With scalar-relativistic r²SCAN, we obtain for an isolated neutral P–Mo atom pair (lowest potential curve found, separated-atom asymptote set to zero) (remark: not checked against measurements) an interaction energy (0.2 Å apart) of 11393.9 eV, an interaction energy (0.25 Å apart) of 6975.2 eV, an interaction energy (0.3 Å apart) of 4566.7 eV, an interaction energy (0.35 Å apart) of 3170.3 eV, an interaction energy (0.4 Å apart) of 2278.7 eV and an interaction energy (0.45 Å apart) of 1632.0 eV.

Calculations on an O atom (bonded to 2 Hf at 2.06 to 2.07 Å and 1 Pt at 2.21 Å; 2.3 Å into the amorphous HfO2 from the electrode's outer plane) in a stack of amorphous HfO2 between Pt(111) electrodes with PBEsol ΔSCF on r²SCAN geometries (remark: atoms' shifts narrowly missed their lab check; one small model of the interface; the stack has a lower, rebuilt form; the oxide's binding energies are probably too high) yield a core-level O 1s binding energy (from the Fermi level, calibrated to one measured line) of 529.35 eV.

With r²SCAN on HSE06 geometries, we obtain for W on the Hf site (W$_{Hf}$) in monoclinic HfO$_{2}$ (charge 0, spin 1, about C1 symmetry, nucleus: Hf with 7 O at 2.04 to 2.25 Å, 3.41 Å from the atom with the most spin, mean of 2 alike) a net spin on the atom (in its Voronoi cell) of 0.007 electrons.

With r²SCAN, we obtain for a hydroxyl's O at interstitial H (charge -1; with two electrons trapped on metals) in amorphous InGaZnO$_{4}$ generated with a cooling rate of 3 K/ps (remark: such values missed their lab check; a learned potential made the glass; some sites may ionize in a larger cell; some sites aren't minima in HSE06; most sites include a lasting rearrangement of the glass; most sites are probably less stable than at charge +1) a size of the quadrupole coupling C_Q of ¹⁷O (mean over 28 sites) of 5.53 MHz, a size of the quadrupole coupling C_Q of ¹⁷O (lowest of 28 sites) of 3.09 MHz, a size of the quadrupole coupling C_Q of ¹⁷O (highest of 28 sites) of 7.65 MHz, a scatter (1σ) of the size of the quadrupole coupling C_Q of ¹⁷O (over 28 sites) of 1.13 MHz, a size of the quadrupole coupling C_Q of ¹⁷O (mean over the 3 sites where it's bonded to 1 Ga and 1 Zn) of 6.28 MHz and a size of the quadrupole coupling C_Q of ¹⁷O (mean over the 3 sites where it's bonded to 2 In and 1 Zn) of 4.44 MHz.